DFT results

crystal  symmetry  functional  shear modulus G [GPa]  E [GPa]  transverse contraction ratio  D_calc [g cm⁻³]  hydrostatic bulk modulus [GPa]  universal anisotropic index  experimental value
LuMn4Al8  I4/mmm  r2SCAN  85.2  198  0.16  5.13  97.7  0.10  -
Sr3P2 (tristrontium diphosphide)  No. 122  r2SCAN+rVV10  24.3  59.9  0.23  3.59  37.6  0.35  Sr3P2 (phase not stated): density 2.68 g/cm³
V3WMn2  No. 123  r2SCAN  103  243  0.18  9.01  128  0.05  -
Cu2HgSiTe2Se2  No. 42  r2SCAN+rVV10  23.1  61.4  0.33  6.42  61.0  0.91  -
ZnBeSe2  No. 31  r2SCAN  40.7  103  0.26  4.87  71.3  0.55  -
LaHO (lanthanum hydride oxide)  No. 129  r2SCAN  54.0  138  0.27  5.56  102  0.02  -
La2Mg4PdAu  Amm2  r2SCAN  26.4  68.3  0.30  5.80  55.5  0.99  -
Sr3UO6 (tristrontium uranate)  No. 14  r2SCAN  45.2  118  0.31  6.13  101  0.24  -